First-principles data

Calculations on Y₃Al [P6₃/mmc] with r²SCAN yield a bulk modulus K of 46 GPa.
With r²SCAN, we obtain for SrCdZn₂S₄ [I4̄2m] a κ_lat along the a axis at 300 K from the phonon Boltzmann equation in r2SCAN of 2.42 W/m·K, a r2SCAN lattice thermal conductivity κL in the b direction at 300 K from the phonon Boltzmann equation of 2.42 W/m·K, a lattice thermal conductivity along the c axis at 300 K (BTE, r2SCAN) of 1.49 W/m·K, a Λ at κ_cum/κL = 0.5 (r2SCAN phonon BTE, 300 K) of 10.1 nm, an average lattice thermal conductivity κL at 300 K without isotope scattering (Boltzmann transport equation, r2SCAN) of 2.13 W/m·K and a proportion of heat-carrying phonon scattering due to four-phonon interactions in an r2SCAN BTE calculation at 300 K of 11.2 %.